Computed values

Formula; Space group; Case; Functional; Calculated bandgap [eV]
orthorhombic In1 O4 W1; #65; uniaxial strain ∥ [010]: +2%; HSE06; 0.00